DFT results

Ca5Rh2 (space group C2/c) | anisotropic Eliashberg theory in r²SCAN | superconducting transition temperature from anisotropic Eliashberg theory in r2SCAN, including any correction for spin-orbit coupling: 0.0 K
orthorhombic La2Rh (space group Pnma, No. 62), spin-orbit: if heavy | anisotropic Eliashberg theory in r²SCAN | superconducting transition temperature from anisotropic Eliashberg theory in r2SCAN, including any correction for spin-orbit coupling: 2.5 K
hexagonal MgZr5In3 (space group P6_3/mcm, No. 193) | anisotropic Eliashberg theory in r²SCAN | superconducting transition temperature from anisotropic Eliashberg theory in r2SCAN, including any correction for spin-orbit coupling: 1.6 K
Pd3B (space group Pnma) | anisotropic Eliashberg theory in r²SCAN | superconducting transition temperature from anisotropic Eliashberg theory in r2SCAN, including any correction for spin-orbit coupling: 0.0 K
trigonal ordered Rb0.25Na0.75Ag2 (space group P3m1, No. 156), spin-orbit: if heavy | anisotropic Eliashberg theory in r²SCAN | superconducting transition temperature from anisotropic Eliashberg theory in r2SCAN, including any correction for spin-orbit coupling: 0.0 K
trigonal Sc2TiN3 (space group P-3m1, No. 164), spin-orbit: if heavy | anisotropic Eliashberg theory in r²SCAN | superconducting transition temperature from anisotropic Eliashberg theory in r2SCAN, including any correction for spin-orbit coupling: 0.4 K
orthorhombic V5B6 (space group Cmmm, No. 65) | anisotropic Eliashberg theory in r²SCAN | superconducting transition temperature from anisotropic Eliashberg theory in r2SCAN, including any correction for spin-orbit coupling: 0.0 K
MoAlB MAB phase | anisotropic Eliashberg theory in r²SCAN | superconducting transition temperature from anisotropic Eliashberg theory in r2SCAN, including any correction for spin-orbit coupling: 0.0 K
rhombohedral Sc3Zr5N8 (space group R-3m, No. 166) | anisotropic Eliashberg theory in r²SCAN | superconducting transition temperature from anisotropic Eliashberg theory in r2SCAN, including any correction for spin-orbit coupling: 6.7 K
tetragonal CaDy4Zn5 (space group P4/mmm, No. 123) | anisotropic Eliashberg theory in r²SCAN | superconducting transition temperature from anisotropic Eliashberg theory in r2SCAN, including any correction for spin-orbit coupling: 1.8 K
tetragonal Mg2RhAg (space group P4/mmm, No. 123) | anisotropic Eliashberg theory in r²SCAN | superconducting transition temperature from anisotropic Eliashberg theory in r2SCAN, including any correction for spin-orbit coupling: 0.0 K
orthorhombic ordered ScSe0.75S0.25 (space group Cmmm, No. 65) | anisotropic Eliashberg theory in r²SCAN | superconducting transition temperature from anisotropic Eliashberg theory in r2SCAN, including any correction for spin-orbit coupling: 2.2 K
orthorhombic Ho2NiSi (space group Amm2, No. 38), spin-orbit: if heavy | anisotropic Eliashberg theory in r²SCAN | superconducting transition temperature from anisotropic Eliashberg theory in r2SCAN, including any correction for spin-orbit coupling: 0.1 K
ScGe2 (space group Cmcm) | anisotropic Eliashberg theory in r²SCAN | superconducting transition temperature from anisotropic Eliashberg theory in r2SCAN, including any correction for spin-orbit coupling: 1.3 K
CaNi4In6 (space group I-42m) | anisotropic Eliashberg theory in r²SCAN | superconducting transition temperature from anisotropic Eliashberg theory in r2SCAN, including any correction for spin-orbit coupling: 0.0 K
hexagonal Nb3GaC2 (space group P6_3/mmc, No. 194) | anisotropic Eliashberg theory in r²SCAN | superconducting transition temperature from anisotropic Eliashberg theory in r2SCAN, including any correction for spin-orbit coupling: 3.1 K